Formula, Space group, System, Theory, Remark, Result
rhombohedral BiFeO3, -, "under biaxial strain of +3% in the (0001) plane, other dimensions fixed", CHGNet 0.3.0 (machine-learned potential), -, E_strain 14.81 meV per atom; average of the two in-plane principal stresses (tension taken as positive) 5.683 GPa
tetragonal SbSe3, P4/mmm, applied [001]–[100] shear of +5.4%, PET-OMat-S (machine-learned potential), -, E_strain 1.781 meV per atom; shear stress 0.456 GPa
rhombohedral Bi3SbTe6, R3m, under biaxial strain of -1% in the (0001) plane, PET-MAD-S 1.6+D3(BJ) (machine-learned potential), -, E_strain 1.186 meV per atom; average of the two in-plane principal stresses (tension taken as positive) -0.555 GPa
rhombohedral PbSSeSn, R3m, "under biaxial strain of +1.6% in the (0001) plane, other dimensions fixed", PET-MAD-S 1.6 (machine-learned potential), -, E_strain 4.661 meV per atom; average of the two in-plane principal stresses (tension taken as positive) 1.679 GPa
MoS4W, -, "two-dimensional (2D) nanosheet, uniaxial strain of -0.75% in the sheet plane, transverse to the shortest primitive vector", r²SCAN, -, E_strain 0.729 meV per atom; 2D uniaxial stress σ (positive in tension) -1.071 N/m
tetragonal Ba3HfO9Ti2, P4/mmm, "+2% uniaxial deformation along [001], cell otherwise fixed", MACE-MPA-0 (machine-learned potential), -, E_strain 4.688 meV per atom; uniaxial stress σ (positive in tension) 5.286 GPa
InAlAsSb, P3m1, +1% uniaxial strain along [11-20], DFT-LDA, -, E_strain 0.548 meV per atom; uniaxial stress σ (positive in tension) 0.682 GPa
tetragonal InMn2NaTe4, I-42m, uniaxial strain ∥ [110]: +1.5%, SevenNet-l3i5+D3(BJ) (machine-learned potential), -, E_strain 0.483 meV per atom; uniaxial stress σ (positive in tension) 0.311 GPa
rhombohedral ClHNa2, R-3m, under biaxial strain of -0.8% in the (0001) plane, MACE-MPA-0 (machine-learned potential), -, E_strain 0.430 meV per atom; average of the two in-plane principal stresses (tension taken as positive) -0.476 GPa
MAX-phase CGeTi2, -, uniaxial strain ∥ [0001]: +1%, GGA-PBEsol, -, E_strain 0.764 meV per atom; uniaxial stress σ (positive in tension) 2.485 GPa
trigonal CdHgSe4Zn2, P3m1, under biaxial strain of +1% in the (0001) plane, PET-OMAD-S (machine-learned potential), -, E_strain 1.493 meV per atom; average of the two in-plane principal stresses (tension taken as positive) 0.913 GPa
trigonal Se7TeW4, P3m1, under biaxial strain of +1% in the (0001) plane, GFN1-xTB (tight binding), -, E_strain 2.291 meV per atom; average of the two in-plane principal stresses (tension taken as positive) 1.905 GPa
Ga2AlAsSb2, P3m1, +1.5% biaxial strain in the (0001) plane, GGA-PBEsol, -, E_strain 4.440 meV per atom; average of the two in-plane principal stresses (tension taken as positive) 1.726 GPa
tetragonal O6Pb2TiZr, P4mm, under biaxial strain of +0.8% in the (001) plane, AM05, -, E_strain 0.824 meV per atom; average of the two in-plane principal stresses (tension taken as positive) 1.298 GPa
CrTiCN, Cm, +2.4% biaxial strain in the (001) plane, GGA-PBEsol, doubtful, E_strain 18.44 meV per atom
tetragonal EuNb2O6, P4/mmm, uniaxial strain ∥ [001]: +2%, SevenNet-0 (machine-learned potential), -, E_strain 4.467 meV per atom; uniaxial stress σ (positive in tension) 4.825 GPa
orthorhombic GeSi, Pmma, under biaxial strain of -1% in the (010) plane, GGA-PBEsol, -, E_strain 2.509 meV per atom; average of the two in-plane principal stresses (tension taken as positive) -1.853 GPa
rhombohedral Al6MoO12, R-3, applied [11-20]–[1-100] shear of +1.12%, PET-MAD-S 1.6 (machine-learned potential), -, E_strain 0.454 meV per atom; shear stress 1.442 GPa
zinc-blende BP, F-43m, +1.5% biaxial strain in the (001) plane, GGA-PBEsol, -, E_strain 6.059 meV per atom; average of the two in-plane principal stresses (tension taken as positive) 5.345 GPa
La-123 (Ba2Cu3LaO7), -, under biaxial strain of -1% in the (001) plane, r²SCAN, doubtful, E_strain 2.746 meV per atom
trigonal CHfN2Nb2, P3m1, under biaxial strain of +3% in the (0001) plane, SevenNet-0 (machine-learned potential), -, E_strain 20.62 meV per atom; average of the two in-plane principal stresses (tension taken as positive) 9.709 GPa
tetragonal GeSc2Se2Te2, I-4m2, under biaxial strain of +1% in the (001) plane, PET-OMat-S (machine-learned potential), -, E_strain 2.150 meV per atom; average of the two in-plane principal stresses (tension taken as positive) 1.263 GPa
tetragonal BaCaO6Ti2, P4/mmm, "under biaxial strain of -2.4% in the (110) plane, other dimensions fixed", SevenNet-l3i5+D3(BJ) (machine-learned potential), -, E_strain 19.63 meV per atom; average of the two in-plane principal stresses (tension taken as positive) -11.53 GPa
monoclinic Ge2O8SiSn, Pm, "under biaxial strain of +1% in the (001) plane, other dimensions fixed", rigid-ion Morse (force field), -, E_strain 3.723 meV per atom; average of the two in-plane principal stresses (tension taken as positive) 6.004 GPa